Computed values

The (110) facet of cubic CoGe (slab: large) was studied in r2SCAN, where its energy of fluorine adsorption with the regularized-restored SCAN (r²SCAN) functional equals -0.54 eV.
Within r²SCAN+rVV10, the (110) facet of AcSi2 (P4_2/mmc) is found to have a work function Φ of 3.29 eV.
AgPO3 (C2/c) was studied in r2SCAN, where its G equals 10 GPa and its Young's modulus equals 26 GPa.
The (101) facet of Ba2ZnO3 (Imm2) was studied in r2SCAN, where its specific surface energy equals 0.55 J/m2.